Computed values

Hf (P63/mmc), cleavage on the (10-10) plane, cut between atomic planes 1.84 Å apart | r²SCAN (remark: r2SCAN probably overstates the clean faces' magnetism) | unrelaxed E$_{sep}$ (opening δ = 1.05 Å) 1.796 J m⁻² | unrelaxed E$_{sep}$ (opening δ = 1.4 Å) 2.423 J m⁻² | unrelaxed E$_{sep}$ (opening δ = 1.9 Å) 3.108 J m⁻² | unrelaxed E$_{sep}$ (opening δ = 2.6 Å) 3.707 J m⁻² | unrelaxed E$_{sep}$ (opening δ = 3.6 Å) 4.038 J m⁻² | rigid separation energy in the large-separation limit 4.153 J m⁻²
cobalt disilicide (Fm$\bar{3}$m, no. 225), (111) cleavage through a layer of substitutional Ni on Co sites, fluorite-type structure, 2.05 Ni per nm² (1 per 4 primitive surface cells), charge-neutral cell, cleaved between atomic planes 1.53 Å apart, Si-terminated on both sides | r²SCAN | rigid separation energy in the large-separation limit 3.411 J m⁻²
AlN (F-43m), cleavage on the (111) plane, cut between atomic planes 1.89 Å apart, with Al outermost on one side and N on the other | r²SCAN (remark: may depend on the slab's thickness) | rigid separation energy in the large-separation limit 8.281 J m⁻²
TaN (P-6m2), cleavage through a sheet of O on N sites in the (10-10) plane, WC-type structure, 2.95 O per nm² or 1 per 4 primitive cells of the plane, neutral cell, cut between atomic planes 1.70 Å apart, with N outermost on one side and Ta on the other | r²SCAN (remark: r2SCAN probably overstates the clean faces' magnetism) | unrelaxed E$_{sep}$ (opening δ = 2.2 Å) 5.446 J m⁻² | rigid separation energy in the large-separation limit 5.548 J m⁻²
iridium monosilicide (Pnma, no. 62), mode I cleavage on (001), MnP structure, setting with c > a > b, interlayer spacing 0.79 Å at the cut, Si termination on both surfaces | r²SCAN (remark: r2SCAN probably overstates the clean faces' magnetism) | unrelaxed E$_{sep}$ (opening δ = 1.05 Å) 3.069 J m⁻² | unrelaxed E$_{sep}$ (opening δ = 1.4 Å) 3.853 J m⁻² | unrelaxed E$_{sep}$ (opening δ = 1.9 Å) 4.541 J m⁻² | unrelaxed E$_{sep}$ (opening δ = 2.6 Å) 4.967 J m⁻² | unrelaxed E$_{sep}$ (opening δ = 3.6 Å) 5.158 J m⁻² | rigid separation energy in the large-separation limit 5.225 J m⁻²
TiGe2 (Fddd), cleavage on the (001) plane, C54 structure, axes b < a < c, cut between atomic planes 2.19 Å apart, with Ti and Ge outermost on both sides | r²SCAN | unrelaxed E$_{sep}$ (opening δ = 1.4 Å) 2.777 J m⁻² | unrelaxed E$_{sep}$ (opening δ = 1.9 Å) 3.116 J m⁻² | unrelaxed E$_{sep}$ (opening δ = 2.6 Å) 3.322 J m⁻² | unrelaxed E$_{sep}$ (opening δ = 3.6 Å) 3.419 J m⁻² | rigid separation energy in the large-separation limit 3.457 J m⁻²
Al2O3 (R-3c), cleavage through a sheet of Ca on Al sites in the (01-12) plane, corundum-type structure, 2.05 Ca per nm² or 1 per 2 primitive cells of the plane, neutral cell, cut between atomic planes 1.35 Å apart, with O outermost on both sides | r²SCAN | unrelaxed E$_{sep}$ (opening δ = 2.2 Å) 4.389 J m⁻² | rigid separation energy in the large-separation limit 4.620 J m⁻²
gallium monophosphide (F$\bar{4}$3m, no. 216), mode I cleavage on (111), cleaved between atomic layers 2.36 Å apart, one surface Ga-terminated and the other P-terminated | r²SCAN (remark: may depend on the slab's thickness) | rigid separation energy in the large-separation limit 3.300 J m⁻²